First-principles data

Crystal  Space group  Functional  θ_D from the mean sound velocity [K]
RbLi2VO4  I-42m, tetragonal  DFT (PBEsol)  369.4